Simulation summary

V$_2$MoMn (P4/mmm), $\mathrm{Cu_{Mn}}$ center, 1/8 substitution by r2SCAN → substitution energy 0.70 eV
Zn$_3$Se$_2$Te (I$\bar{4}$m2), $\mathrm{As_{Se}}$ center, 1/10 substitution by MACE-MPA-0 (machine-learned potential) → substitution energy 1.22 eV
ordered HgS$_{0.25}$Se$_{0.75}$ (Pmn2$_1$), $\mathrm{As_{Se}}$ center (site 1 of 2), 1/12 substitution by HSE06 (remark: doubtful: it includes the strain energy of another functional's geometry) → substitution energy 1.62 eV
ordered Zr$_{0.5}$Ti$_{0.5}$NiGe$_2$ (P4mm), $\mathrm{Bi_{Ge}}$ center (site 1 of 3), 1/16 substitution by LDA (remark: doubtful: it includes the strain energy of another functional's geometry) → substitution energy 1.59 eV
SrAuP (P-6m2), Ag substituting for Sr (site 1 of 2), 1 in 12 by r2SCAN → substitution energy 3.40 eV
VCuAl (P4/nmm), Ta substituting for V, 1 in 8 by r2SCAN → substitution energy 0.61 eV
Mg$_2$PdBi (P4/mmm), $\mathrm{Ag_{Mg}}$ center, 1/16 substitution by MS-B86bl (remark: doubtful: it includes the strain energy of another functional's geometry) → substitution energy 0.73 eV
Ca2YCu2 (P4/mbm), Co substituting for Cu, 1 in 12 by PET-OMat-S (machine-learned potential) → substitution energy 0.66 eV
K2BC3N3 (Fdd2), Ge substituting for N (5-fold site), 1 in 12 by MACE-MPA-0 (machine-learned potential) (remark: doubtful: it relaxed to a cell whose proportions differ from the given one's by over 8%) → substitution energy 3.05 eV
cubic scandium oxide, $\mathrm{Br_{O}}$ center, 1/24 substitution by TM (remark: doubtful: it includes the strain energy of another functional's geometry) → substitution energy 6.18 eV
MnGaGe (P4/nmm), Co substituting for Mn, 1 in 8 by HSE06 (remark: doubtful: it includes the strain energy of another functional's geometry) → substitution energy -0.19 eV
Pt$_5$GaBi (P4/mmm), $\mathrm{As_{Bi}}$ center, 1/4 substitution by HSE06 → substitution energy -0.23 eV
Ga$_7$P$_3$As$_4$ (R3), $\mathrm{Te_{As}}$ center (site 2 of 2), 1/8 substitution by LDA (remark: doubtful: it includes the strain energy of another functional's geometry) → substitution energy 1.07 eV
ilmenite cadmium metastannate, $\mathrm{F_{O}}$ center, 1/24 substitution by r2SCAN → substitution energy -0.25 eV
sodium manganese silicate (Pc), $\mathrm{Li_{Na}}$ center (site 1 of 2), 1/8 substitution by PBEsol → substitution energy -0.36 eV
FeIr$_2$Zn (P4/mmm), $\mathrm{Cd_{Zn}}$ center, 1/8 substitution by PBEsol → substitution energy 0.93 eV